Calculated properties

At the rev-vdW-DF2//r2SCAN+rVV10 level, the ligand transfer F* + Sn(acac)2 → acac* + SnF(acac), which hands acac to the added Hf atom (originally bonded to 6 F) on HfF4(100) with one added HfF4 unit (1.52 nm² cell) (remark: not checked against measurements) shows an adsorption energy before reaction (negative if bound) of -1.43 eV, a reaction energy (from the separated reactants to the separated products) of -0.97 eV, a reaction energy (from the separated reactants to the adsorbed products, before desorption) of -2.19 eV, a desorption energy of the gaseous product of 1.22 eV and a reaction energy (from the separated reactants to the separated products, in the surface's lowest form found) of -1.22 eV.
At the HSE06 level, a Si vacancy near the interface of SiO2 on Si0.75Ge0.25(110) strained to Si (4.7 Å into the Si0.75Ge0.25 from interface 1, at a site bonded to 1 Ge + 3 Si) (remark: one site in one model; this method missed its lab check) shows a vertical level above valence band of Si0.75Ge0.25 (charge -1 to -2) of 1.11 eV, a relaxation energy after the vertical transition (charge -1 to -2) of 0.26 eV, a vertical level above valence band of Si0.75Ge0.25 (charge -2 to -1) of 0.49 eV, a relaxation energy after the vertical transition (charge -2 to -1) of 0.36 eV and a mass-weighted displacement ΔQ between the charge states (-1/-2) of 5.7 amu^½ Å.